When the reaction thiophene → C4H4S* (with its ring open) on bare Ru(0001) slab (1.01 nm² of surface per supercell) is calculated with RPBE//r2SCAN+rVV10 (remark: r2SCAN+rVV10 missed its lab check on barriers), the activation energy from the adsorbed state is 0.27 eV and the energy of the transition state with respect to the separated reactants is -0.77 eV.